Calculated properties

compound & functional & remark & result \\
\hline
amorphous SiO$_{2}$–K$_{2}$O–Na$_{2}$O (71 mol% SiO$_{2}$, 19.4 mol% K$_{2}$O, 9.7 mol% Na$_{2}$O) & r2SCAN+rVV10 & a learned potential made the glass & Born effective charge averaged over K atoms 1.16 e; Born effective charge averaged over Na atoms 1.04 e; Born effective charge averaged over O atoms -1.59 e; Born effective charge averaged over Si atoms 2.92 e \\
amorphous Ge$_{18}$As$_{32}$S$_{50}$ (at.%) & r2SCAN+rVV10 & a learned potential made the glass & Born effective charge averaged over As atoms 0.76 e; Born effective charge averaged over Ge atoms 2.65 e; Born effective charge averaged over S atoms -1.43 e \\
amorphous HfO$_{2}$–SiO$_{2}$–Al$_{2}$O$_{3}$ (47.7 mol% HfO$_{2}$, 38.6 mol% SiO$_{2}$, 13.6 mol% Al$_{2}$O$_{3}$) & r2SCAN+rVV10 & a learned potential made the glass & Born effective charge averaged over Al atoms 2.91 e; Born effective charge averaged over Hf atoms 4.60 e; Born effective charge averaged over O atoms -2.01 e; Born effective charge averaged over Si atoms 3.42 e \\
amorphous TiO$_{2}$–MgO (51 mol% TiO$_{2}$, 49 mol% MgO) & r2SCAN+rVV10 & a learned potential made the glass & Born effective charge averaged over Mg atoms 2.20 e; Born effective charge averaged over O atoms -2.27 e; Born effective charge averaged over Ti atoms 4.60 e \\
amorphous Si95Zr5 oxynitride with 40% N & r2SCAN+rVV10 & a learned potential made the glass; the cells have voids & Born effective charge averaged over N atoms -2.17 e; Born effective charge averaged over O atoms -1.82 e; Born effective charge averaged over Si atoms 3.24 e; Born effective charge averaged over Zr atoms 4.16 e \\
amorphous SnO$_{2}$–Ga$_{2}$O$_{3}$ (83 mol% SnO$_{2}$, 17 mol% Ga$_{2}$O$_{3}$) & r2SCAN+rVV10 & a learned potential made the glass & Born effective charge averaged over Ga atoms 3.09 e; Born effective charge averaged over O atoms -2.05 e; Born effective charge averaged over Sn atoms 4.10 e \\
amorphous SnO$_{2}$–In$_{2}$O$_{3}$–ZnO–Al$_{2}$O$_{3}$ (48.4 mol% SnO$_{2}$, 13.7 mol% In$_{2}$O$_{3}$, 27.3 mol% ZnO, 10.6 mol% Al$_{2}$O$_{3}$) & r2SCAN+rVV10 & a learned potential made the glass & Born effective charge averaged over Al atoms 2.88 e; Born effective charge averaged over In atoms 3.25 e; Born effective charge averaged over O atoms -2.04 e; Born effective charge averaged over Sn atoms 3.97 e; Born effective charge averaged over Zn atoms 2.18 e \\
amorphous Hf55Sc45 oxide & r2SCAN+rVV10 & a learned potential made the glass & Born effective charge averaged over Hf atoms 4.95 e; Born effective charge averaged over O atoms -2.50 e; Born effective charge averaged over Sc atoms 3.80 e \\
amorphous N50Si50 at 2.854 g/cm³ & r2SCAN+rVV10 & a learned potential made the glass & Born effective charge averaged over N atoms -2.74 e; Born effective charge averaged over Si atoms 2.74 e \\
amorphous SiO$_{2}$–CaO–BaO (57 mol% SiO$_{2}$, 24 mol% CaO, 19 mol% BaO) & r2SCAN+rVV10 & a learned potential made the glass & Born effective charge averaged over Ba atoms 2.62 e; Born effective charge averaged over Ca atoms 2.34 e; Born effective charge averaged over O atoms -1.79 e; Born effective charge averaged over Si atoms 3.06 e \\
amorphous SiO$_{2}$–Al$_{2}$O$_{3}$–P$_{2}$O$_{5}$ (57.1 mol% SiO$_{2}$, 21.4 mol% Al$_{2}$O$_{3}$, 21.4 mol% P$_{2}$O$_{5}$) & r2SCAN+rVV10 & a learned potential made the glass & Born effective charge averaged over Al atoms 2.79 e; Born effective charge averaged over O atoms -1.59 e; Born effective charge averaged over P atoms 3.53 e; Born effective charge averaged over Si atoms 3.26 e \\
amorphous Ge$_{34}$Te$_{23}$Se$_{43}$ (at.%) & r2SCAN+rVV10 & a learned potential made the glass & Born effective charge averaged over Ge atoms 2.25 e; Born effective charge averaged over Se atoms -1.45 e; Born effective charge averaged over Te atoms -0.59 e \\
amorphous Ga$_{15}$Ge$_{25}$Se$_{60}$ (at.%) & r2SCAN+rVV10 & a learned potential made the glass & Born effective charge averaged over Ga atoms 2.49 e; Born effective charge averaged over Ge atoms 2.37 e; Born effective charge averaged over Se atoms -1.59 e \\
amorphous B46Si31Zr23 oxide & r2SCAN+rVV10 & a learned potential made the glass & Born effective charge averaged over B atoms 2.38 e; Born effective charge averaged over O atoms -1.82 e; Born effective charge averaged over Si atoms 3.43 e; Born effective charge averaged over Zr atoms 4.60 e \\
amorphous Al$_{2}$O$_{3}$–SiO$_{2}$–TiO$_{2}$–La$_{2}$O$_{3}$ (42.6 mol% Al$_{2}$O$_{3}$, 36.8 mol% SiO$_{2}$, 16.2 mol% TiO$_{2}$, 4.4 mol% La$_{2}$O$_{3}$) & r2SCAN+rVV10 & a learned potential made the glass & Born effective charge averaged over Al atoms 2.84 e; Born effective charge averaged over La atoms 4.03 e; Born effective charge averaged over O atoms -1.88 e; Born effective charge averaged over Si atoms 3.28 e; Born effective charge averaged over Ti atoms 3.97 e \\
amorphous ZrO$_{2}$–TiO$_{2}$–SrO–SiO$_{2}$ (29 mol% ZrO$_{2}$, 28 mol% TiO$_{2}$, 23 mol% SrO, 20 mol% SiO$_{2}$) & r2SCAN+rVV10 & a learned potential made the glass & Born effective charge averaged over O atoms -2.23 e; Born effective charge averaged over Si atoms 3.51 e; Born effective charge averaged over Sr atoms 2.62 e; Born effective charge averaged over Ti atoms 4.39 e; Born effective charge averaged over Zr atoms 4.89 e \\
amorphous In$_{2}$O$_{3}$–SnO$_{2}$–ZnO–ZrO$_{2}$ (19 mol% In$_{2}$O$_{3}$, 33.3 mol% SnO$_{2}$, 23.8 mol% ZnO, 23.8 mol% ZrO$_{2}$) & r2SCAN+rVV10 & a learned potential made the glass & Born effective charge averaged over In atoms 3.35 e; Born effective charge averaged over O atoms -2.22 e; Born effective charge averaged over Sn atoms 4.04 e; Born effective charge averaged over Zn atoms 2.23 e; Born effective charge averaged over Zr atoms 4.91 e \\
amorphous Si$_{0.7}$Mg$_{0.3}$O$_{0.52}$N$_{0.78}$ & r2SCAN+rVV10 & a learned potential made the glass & Born effective charge averaged over Mg atoms 2.11 e; Born effective charge averaged over N atoms -2.29 e; Born effective charge averaged over O atoms -1.95 e; Born effective charge averaged over Si atoms 3.12 e \\
amorphous HfO$_{2}$–Al$_{2}$O$_{3}$–TiO$_{2}$ (61.4 mol% HfO$_{2}$, 20.5 mol% Al$_{2}$O$_{3}$, 18.1 mol% TiO$_{2}$) & r2SCAN+rVV10 & a learned potential made the glass & Born effective charge averaged over Al atoms 3.08 e; Born effective charge averaged over Hf atoms 4.89 e; Born effective charge averaged over O atoms -2.30 e; Born effective charge averaged over Ti atoms 4.56 e \\
amorphous Ga$_{2}$O$_{3}$–ZnO–MgO (46 mol% Ga$_{2}$O$_{3}$, 46.7 mol% ZnO, 7.3 mol% MgO) & r2SCAN+rVV10 & a learned potential made the glass & Born effective charge averaged over Ga atoms 2.86 e; Born effective charge averaged over Mg atoms 2.13 e; Born effective charge averaged over O atoms -1.96 e; Born effective charge averaged over Zn atoms 2.10 e \\
amorphous Ge$_{23}$As$_{17}$Se$_{60}$ (at.%) & r2SCAN+rVV10 & a learned potential made the glass & Born effective charge averaged over As atoms 1.22 e; Born effective charge averaged over Ge atoms 2.35 e; Born effective charge averaged over Se atoms -1.24 e \\
amorphous Al$_{2}$O$_{3}$–Y$_{2}$O$_{3}$–HfO$_{2}$ (36.1 mol% Al$_{2}$O$_{3}$, 31.9 mol% Y$_{2}$O$_{3}$, 31.9 mol% HfO$_{2}$) & r2SCAN+rVV10 & a learned potential made the glass & Born effective charge averaged over Al atoms 2.81 e; Born effective charge averaged over Hf atoms 4.58 e; Born effective charge averaged over O atoms -2.18 e; Born effective charge averaged over Y atoms 3.70 e \\
amorphous Al$_{2}$O$_{3}$–SiO$_{2}$–B$_{2}$O$_{3}$ (37.3 mol% Al$_{2}$O$_{3}$, 50.7 mol% SiO$_{2}$, 11.9 mol% B$_{2}$O$_{3}$) & r2SCAN+rVV10 & a learned potential made the glass & Born effective charge averaged over Al atoms 2.71 e; Born effective charge averaged over B atoms 2.14 e; Born effective charge averaged over O atoms -1.65 e; Born effective charge averaged over Si atoms 3.16 e \\
amorphous TiO$_{2}$–ZrO$_{2}$–Ta$_{2}$O$_{5}$ (54.1 mol% TiO$_{2}$, 37.8 mol% ZrO$_{2}$, 8.1 mol% Ta$_{2}$O$_{5}$) & r2SCAN+rVV10 & a learned potential made the glass & Born effective charge averaged over O atoms -2.61 e; Born effective charge averaged over Ta atoms 6.24 e; Born effective charge averaged over Ti atoms 5.12 e; Born effective charge averaged over Zr atoms 5.51 e \\